{"formula": "(20-21)-oriented Hf3GaC2 surface", "sg": "No. 194", "xc": "r2SCAN", "surface energy σ [J m-2]": 2.2}
{"formula": "(201)-oriented YAlGeO5 surface", "sg": "No. 55", "xc": "r2SCAN", "surface energy σ [J m-2]": 1.4}
{"formula": "(11-1)-oriented V5S8 surface", "sg": "No. 12", "xc": "r2SCAN", "surface energy σ [J m-2]": 0.5}
{"formula": "(10-14)-oriented 6H-perovskite NaBa3Ru2O9 surface", "xc": "r2SCAN", "surface energy σ [J m-2]": 0.7}
{"formula": "(11-21)-oriented Y3NiZn3Ge2 surface", "sg": "No. 189", "case": "ISPIN = 1", "xc": "r2SCAN", "surface energy σ [J m-2]": 1.3}
{"formula": "(110)-oriented Y3AlO6 surface", "sg": "No. 36", "xc": "r2SCAN", "surface energy σ [J m-2]": 1.1}
{"formula": "(101)-oriented Cr3BO6 surface", "sg": "No. 62", "xc": "r2SCAN", "surface energy σ [J m-2]": 1.8}
{"formula": "Cu2CdSiSeS3", "sg": "Cm", "case": "(001) surface", "xc": "r2SCAN", "remark": "may be polar", "surface energy σ [J m-2]": 1.0}
{"formula": "CsPO2N2H4", "sg": "P43212", "case": "(102) surface", "xc": "r2SCAN", "surface energy σ [J m-2]": 0.2}
{"formula": "(11-26)-oriented Ga3Te surface", "sg": "No. 166", "xc": "r2SCAN+rVV10", "surface energy σ [J m-2]": 0.4}
{"formula": "(0001)-oriented ScInTe3 surface", "sg": "No. 161", "xc": "r2SCAN+rVV10", "surface energy σ [J m-2]": 0.2}
{"formula": "(10-12)-oriented Hf4GaC3 surface", "sg": "No. 194", "xc": "r2SCAN", "surface energy σ [J m-2]": 2.5}
{"formula": "(102)-oriented AcHg2O surface", "sg": "No. 129", "xc": "r2SCAN", "surface energy σ [J m-2]": 0.6}
{"formula": "(111)-oriented BeAl2SiN4 surface", "sg": "No. 121", "xc": "r2SCAN+rVV10", "remark": "may be polar", "surface energy σ [J m-2]": 3.5}
{"formula": "(131)-oriented MnNi5 surface", "sg": "No. 65", "xc": "r2SCAN", "surface energy σ [J m-2]": 2.1}
{"formula": "(11-21)-oriented La2Zn3Al6 surface", "sg": "No. 189", "xc": "r2SCAN", "surface energy σ [J m-2]": 1.2}